Simulation summary

Compound & Space group & System & Method & Remark & Result \\
\hline
monoclinic MgCdZn$_{2}$Te$_{4}$ & Pm & - & PBE+D3 & - & theoretical band gap 1.28 eV \\
CuMnO2 & P-1 & on the lattice of NaMnO2 & DFT-PBEsol & - & density of states within about 0.4 eV of the Fermi level 0.298 states/eV per atom \\
monoclinic Ge$_{3}$SiO$_{8}$ & P2 & (001) plane strained biaxially by +1% & GLLB-SC & - & hole mass (harmonic mean over directions) 1.270 m_e \\
orthorhombic Fe$_{2}$CoNiB$_{2}$ & Pma2 & - & PET-OMat-S (machine-learned potential) & without LO-TO splitting & highest zone-center phonon 530 cm-1 \\
Mn2NCl & P-4m2 & - & DFT-PBE & - & theoretical band gap 0.00 eV \\
tetragonal CsAgO & I4/mmm & initial symmetry I4/m & DFT (LDA) & - & energy relative to the I4/mmm structure 0.00 meV/atom \\
rhombohedral MgZnSi$_{2}$O$_{6}$ & R3 & - & rigid-ion Morse (force field) & - & shear modulus (Hill average) 78.38 GPa; Young's modulus (Hill average) 207.2 GPa; elastic constant C11 369.3 GPa; elastic constant C12 160.0 GPa; elastic constant C13 82.16 GPa; elastic constant C33 364.0 GPa \\
WReS4 & P-6m2 & at 6 GPa & DFT (LDA) & - & density of states within about 0.2 eV of the Fermi level 0.447 states/eV per atom \\